Calculated properties

The neutral Al vacancy in Zr<sub>3</sub>Ir<sub>2</sub>RhAl<sub>3</sub> intermetallic (P31m, #157) (27-atom host supercell) was studied in v2-sregTM, where its average DOS within approximately ±0.4 eV of the Fermi level equals 0.596 states/eV per atom.
Mg2Zr2Ti (I4/mmm) was studied in LDA, where its average DOS within approximately ±0.4 eV of the Fermi level equals 0.790 states/eV per atom.
Within HSE06, Y6Al2O (Fm-3m) is found to have an average DOS within approximately ±0.4 eV of the Fermi level of 0.745 states/eV per atom, a VRH shear modulus G of 40.74 GPa, a Hill-averaged Young's modulus of 101.0 GPa, a single-crystal elastic constant C11 of 109.1 GPa, a single-crystal elastic constant C12 of 42.66 GPa and a single-crystal elastic constant C44 of 46.71 GPa.
cobalt aluminum silicide (Co<sub>2</sub>AlSi<sub>2</sub>) (P-3m1, #164) was studied in LDA, where its average DOS within approximately ±0.4 eV of the Fermi level equals 0.335 states/eV per atom.
A neutral Al antisite on the Au site (site 3 of 5) in Au<sub>14</sub>AgAl intermetallic (P4/mmm, #123) (32-atom host supercell) was studied in GGA-PBEsol, where its average DOS within approximately ±0.4 eV of the Fermi level equals 0.308 states/eV per atom.
Cu replacing Zn in MnNi<sub>6</sub>Zn intermetallic (P4/mmm, #123) (substituted fraction x = 1/4) was studied in r²SCAN, where its average DOS within approximately ±0.4 eV of the Fermi level equals 0.737 states/eV per atom, its spin polarisation of the electronic states near the Fermi level equals -46.43 %, its net magnetic moment of the simulation cell (spin only) equals 27.37 μB and its maximum spin magnetic moment on a single atom equals 3.577 μB.
SrAg<sub>2</sub>Al<sub>5</sub> intermetallic (Immm, #71) was studied in HISS, where its average DOS within approximately ±0.4 eV of the Fermi level equals 0.242 states/eV per atom.
Within HSE12s, In substituting for Sn (next to 2 Ge and 2 Sn) in Sn2Ge3 (C2) (1 in 12) is found to have an average DOS within approximately ±0.4 eV of the Fermi level of 0.154 states/eV per atom.